Relaxed structures from a DFT study of HCOO adsorbed on Mo(321) precovered with 9.0 CO per nm²

They can include metastable forms and reference structures, such as a clean host or a free molecule. Learned potentials proposed many of the starting structures, and made any amorphous part.

A slab (C11HMo66O12), relaxed in rev-vdW-DF2 with the first 30 atoms held:
90
Lattice="9.9571 0 0 -1.9914 11.1768 0 0 0 25" pbc="T T F"
Mo 0 0 6
Mo 7.966 1.863 6
Mo 5.974 3.726 6
Mo 3.983 5.588 6
Mo 1.991 7.451 6
Mo 0 9.314 6
Mo 2.987 0.532 6.841
Mo 0.996 2.395 6.841
Mo 8.961 4.258 6.841
Mo 6.97 6.121 6.841
Mo 4.978 7.983 6.841
Mo 2.987 9.846 6.841
Mo 5.974 1.065 7.683
Mo 3.983 2.927 7.683
Mo 1.991 4.79 7.683
Mo 0 6.653 7.683
Mo 7.966 8.516 7.683
Mo 5.974 10.379 7.683
Mo 8.961 1.597 8.525
Mo 6.97 3.46 8.525
Mo 4.978 5.322 8.525
Mo 2.987 7.185 8.525
Mo 0.996 9.048 8.525
Mo -0.996 10.911 8.525
Mo 3.983 0.266 9.366
Mo 1.991 2.129 9.366
Mo 0 3.992 9.366
Mo 7.966 5.854 9.366
Mo 5.974 7.717 9.366
Mo 3.983 9.58 9.366
Mo 6.96 0.806 10.195
Mo 4.992 2.657 10.194
Mo 3.004 4.514 10.199
Mo 1.014 6.351 10.191
Mo -0.993 8.248 10.189
Mo 6.957 10.126 10.194
Mo 0.002 1.323 11.027
Mo 7.992 3.184 11.048
Mo 4.031 6.904 11.031
Mo 6.014 5.044 11.098
Mo 2.046 8.768 11.056
Mo 0.036 10.637 11.073
Mo 3.014 11.165 11.836
Mo 3.01 1.839 11.906
Mo 0.994 3.663 11.94
Mo -0.988 5.569 11.914
Mo 7.003 7.465 11.877
Mo 5.04 9.318 11.921
Mo 0.081 7.906 12.646
Mo 8.006 0.554 12.733
Mo 3.988 4.182 12.698
Mo 2.022 6.032 12.695
Mo 8.015 9.789 12.701
Mo 6.01 2.346 12.828
Mo 7.03 4.804 13.493
Mo 2.942 8.417 13.539
Mo 0.966 1.071 13.643
Mo 8.975 2.954 13.577
Mo 0.922 10.323 13.551
Mo 5.018 6.651 13.666
Mo 3.862 1.546 14.297
Mo 0.112 5.435 14.348
Mo 7.979 7.299 14.361
C -0.692 9.123 14.369
Mo 3.744 10.812 14.359
C 7.247 11.171 14.416
Mo 2.058 3.65 14.541
Mo 5.911 9.386 14.513
C 3.767 5.226 14.584
C 1.585 7.272 14.581
C 5.866 3.07 14.723
C 1.876 1.509 15.311
C 5.141 7.513 15.435
O 1.06 6.899 15.647
O -1.003 8.751 15.559
O 6.977 10.739 15.611
O 8.728 2.779 15.701
O 3.234 4.97 15.692
C 2.482 9.956 15.697
O 5.862 3.486 15.833
C 7.794 6.037 15.933
C 6.346 0.521 16.101
O 2.673 2.08 16.13
O 0.421 4.231 16.163
O 5.305 8.194 16.421
C -0.43 3.315 16.502
O 1.869 9.611 16.634
O 7.718 5.478 16.953
O 6.628 0.938 17.136
H -0.436 3.001 17.559

A slab (C11HMo66O12), relaxed in rev-vdW-DF2 with the first 30 atoms held:
90
Lattice="9.9571 0 0 -1.9914 11.1768 0 0 0 25" pbc="T T F"
Mo 0 0 6
Mo 7.966 1.863 6
Mo 5.974 3.726 6
Mo 3.983 5.588 6
Mo 1.991 7.451 6
Mo 0 9.314 6
Mo 2.987 0.532 6.841
Mo 0.996 2.395 6.841
Mo 8.961 4.258 6.841
Mo 6.97 6.121 6.841
Mo 4.978 7.983 6.841
Mo 2.987 9.846 6.841
Mo 5.974 1.065 7.683
Mo 3.983 2.927 7.683
Mo 1.991 4.79 7.683
Mo 0 6.653 7.683
Mo 7.966 8.516 7.683
Mo 5.974 10.379 7.683
Mo 8.961 1.597 8.525
Mo 6.97 3.46 8.525
Mo 4.978 5.322 8.525
Mo 2.987 7.185 8.525
Mo 0.996 9.048 8.525
Mo -0.996 10.911 8.525
Mo 3.983 0.266 9.366
Mo 1.991 2.129 9.366
Mo 0 3.992 9.366
Mo 7.966 5.854 9.366
Mo 5.974 7.717 9.366
Mo 3.983 9.58 9.366
Mo 6.961 0.812 10.19
Mo 4.991 2.668 10.185
Mo 2.993 4.514 10.205
Mo 1.014 6.358 10.196
Mo -0.991 8.233 10.2
Mo 6.966 10.112 10.198
Mo 0.01 1.325 11.032
Mo 6.002 5.049 11.024
Mo 2.042 8.762 11.037
Mo 7.994 3.187 11.063
Mo 4.03 6.91 11.06
Mo 0.04 10.635 11.056
Mo 5.033 0.006 11.817
Mo 3.01 1.851 11.915
Mo -0.977 5.565 11.912
Mo 6.973 7.441 11.945
Mo 5.023 9.32 11.882
Mo 0.979 3.675 11.961
Mo 8.011 0.537 12.734
Mo 4.03 4.234 12.684
Mo 1.998 6.048 12.708
Mo 0.03 7.891 12.69
Mo 8.009 9.809 12.668
Mo 6.003 2.358 12.819
Mo 7.07 4.814 13.55
Mo 2.952 8.437 13.525
Mo 0.965 10.318 13.495
Mo 8.978 2.878 13.606
Mo 4.952 6.635 13.596
Mo 0.986 0.996 13.672
Mo 3.874 1.526 14.303
Mo 2.038 3.651 14.43
Mo 8.029 7.465 14.417
Mo 5.961 9.25 14.449
Mo 3.734 10.801 14.367
C 7.199 11.156 14.425
Mo -0.008 5.439 14.468
C -0.535 9.253 14.454
C 5.818 3.018 14.744
C 3.488 5.058 14.719
C 1.731 7.259 14.65
C 1.871 1.59 15.31
C 7.723 5.436 15.261
O 4.176 5.795 15.451
O -0.937 8.887 15.603
O 6.979 10.666 15.6
O 1.173 6.851 15.671
O 8.817 2.739 15.771
C 2.56 9.919 15.767
O 5.608 3.189 15.898
C 6.452 0.404 16.119
O 2.731 2.13 16.09
O 8.415 6.026 16.137
C 5.732 8.039 16.066
O 0.593 4.122 16.162
C -0.294 3.25 16.537
O 2.004 9.551 16.726
O 5.638 7.501 17.087
O 6.765 0.776 17.162
H -0.29 2.966 17.602

A slab (C11HMo66O12), relaxed in rev-vdW-DF2 with the first 30 atoms held:
90
Lattice="9.9571 0 0 -1.9914 11.1768 0 0 0 25" pbc="T T F"
Mo 0 0 6
Mo 7.966 1.863 6
Mo 5.974 3.726 6
Mo 3.983 5.588 6
Mo 1.991 7.451 6
Mo 0 9.314 6
Mo 2.987 0.532 6.841
Mo 0.996 2.395 6.841
Mo 8.961 4.258 6.841
Mo 6.97 6.121 6.841
Mo 4.978 7.983 6.841
Mo 2.987 9.846 6.841
Mo 5.974 1.065 7.683
Mo 3.983 2.927 7.683
Mo 1.991 4.79 7.683
Mo 0 6.653 7.683
Mo 7.966 8.516 7.683
Mo 5.974 10.379 7.683
Mo 8.961 1.597 8.525
Mo 6.97 3.46 8.525
Mo 4.978 5.322 8.525
Mo 2.987 7.185 8.525
Mo 0.996 9.048 8.525
Mo -0.996 10.911 8.525
Mo 3.983 0.266 9.366
Mo 1.991 2.129 9.366
Mo 0 3.992 9.366
Mo 7.966 5.854 9.366
Mo 5.974 7.717 9.366
Mo 3.983 9.58 9.366
Mo 6.978 0.782 10.181
Mo 5.004 2.651 10.179
Mo 3.007 4.511 10.198
Mo 1.001 6.385 10.188
Mo -1.011 8.267 10.193
Mo 6.956 10.126 10.198
Mo 0.022 1.315 11.032
Mo 2.007 8.776 11.023
Mo 0.012 10.629 11.035
Mo 8.02 3.188 11.102
Mo 6.029 5.044 11.059
Mo 4.04 6.921 11.079
Mo 2.995 1.82 11.921
Mo 1.023 3.719 11.935
Mo -0.968 5.617 11.882
Mo 7.023 7.445 11.902
Mo 4.994 9.308 11.895
Mo 2.997 11.125 11.853
Mo 5.996 2.3 12.669
Mo 4.042 4.168 12.668
Mo 2.092 6.097 12.677
Mo 0.056 7.945 12.716
Mo 7.969 9.826 12.726
Mo 8.004 0.5 12.839
Mo 9.024 2.973 13.508
Mo 4.984 6.651 13.544
Mo 1.077 1.113 13.579
Mo 6.936 4.736 13.682
Mo 2.987 8.521 13.701
Mo 0.95 10.328 13.719
Mo 4.103 1.65 14.3
Mo 5.913 9.058 14.348
Mo 3.87 10.914 14.345
C 3.45 5.388 14.387
Mo -0.026 5.453 14.367
C 1.25 7.418 14.437
Mo 1.969 3.807 14.524
Mo 7.838 7.456 14.455
C -0.838 9.39 14.472
C 5.671 3.314 14.566
C 8.068 1.195 14.733
C 1.181 1.931 15.367
C 6.728 5.75 15.369
O 5.066 2.99 15.631
O 3.108 5.115 15.609
O 0.874 6.966 15.572
C 3.511 8.146 15.612
O -1.214 8.917 15.612
C 1.142 10.824 15.67
O 8.142 1.616 15.841
C -0.694 4.561 16.088
O 5.924 9.702 16.324
O 1.438 2.588 16.363
O 6.828 6.415 16.372
O 4.077 10.964 16.434
O 3.64 7.903 16.742
O 1.144 10.978 16.824
C 5.087 10.413 16.968
O 8.949 4.181 17.13
H 5.25 10.551 18.048

A slab (C10Mo66O10), relaxed in rev-vdW-DF2 with the first 30 atoms held:
86
Lattice="9.9571 0 0 -1.9914 11.1768 0 0 0 25" pbc="T T F"
Mo 0 0 6
Mo 7.966 1.863 6
Mo 5.974 3.726 6
Mo 3.983 5.588 6
Mo 1.991 7.451 6
Mo 0 9.314 6
Mo 2.987 0.532 6.841
Mo 0.996 2.395 6.841
Mo 8.961 4.258 6.841
Mo 6.97 6.121 6.841
Mo 4.978 7.983 6.841
Mo 2.987 9.846 6.841
Mo 5.974 1.065 7.683
Mo 3.983 2.927 7.683
Mo 1.991 4.79 7.683
Mo 0 6.653 7.683
Mo 7.966 8.516 7.683
Mo 5.974 10.379 7.683
Mo 8.961 1.597 8.525
Mo 6.97 3.46 8.525
Mo 4.978 5.322 8.525
Mo 2.987 7.185 8.525
Mo 0.996 9.048 8.525
Mo -0.996 10.911 8.525
Mo 3.983 0.266 9.366
Mo 1.991 2.129 9.366
Mo 0 3.992 9.366
Mo 7.966 5.854 9.366
Mo 5.974 7.717 9.366
Mo 3.983 9.58 9.366
Mo 6.959 0.806 10.197
Mo 4.997 2.656 10.201
Mo 3.01 4.507 10.192
Mo 1.011 6.362 10.186
Mo -1 8.255 10.199
Mo 6.953 10.128 10.199
Mo 0.012 1.303 11.014
Mo 4.029 6.904 11.021
Mo 7.998 3.192 11.08
Mo 6.018 5.045 11.094
Mo 2.041 8.773 11.056
Mo 0.029 10.626 11.085
Mo 3.008 11.161 11.84
Mo 3.011 1.825 11.91
Mo 1 3.667 11.92
Mo -0.983 5.597 11.9
Mo 7.002 7.466 11.872
Mo 5.03 9.322 11.929
Mo 2.054 6.044 12.647
Mo 7.992 0.556 12.735
Mo 3.971 4.183 12.709
Mo 0.066 7.888 12.69
Mo 7.989 9.796 12.732
Mo 6.012 2.342 12.845
Mo 9.012 2.971 13.478
Mo 7.052 4.809 13.507
Mo 2.929 8.415 13.537
Mo 0.898 10.32 13.56
Mo 0.94 1.079 13.673
Mo 5.019 6.664 13.665
Mo 3.857 1.541 14.308
Mo 0.057 5.41 14.315
C 9.211 0.037 14.45
Mo 7.898 7.327 14.39
C -0.729 9.122 14.395
Mo 3.715 10.814 14.373
Mo 2.093 3.655 14.492
C 1.531 7.269 14.529
Mo 5.893 9.413 14.535
C 3.715 5.287 14.566
C 5.92 3.114 14.721
C 1.849 1.552 15.332
C 5.268 7.483 15.435
O 1.047 6.835 15.596
O -1.012 8.76 15.592
O 6.94 10.767 15.638
O 3.178 5.004 15.675
C 8.226 5.823 15.664
C 2.575 9.833 15.743
O 5.969 3.587 15.811
C 6.29 0.573 16.096
O 2.616 2.168 16.14
O 8.726 5.02 16.405
O 5.437 8.163 16.427
O 2.016 9.444 16.692
O 6.586 1.027 17.112
